compound	space group	functional	net magnetization [μB/atom]
SnU	P4/mmm	optB88-vdW	1.10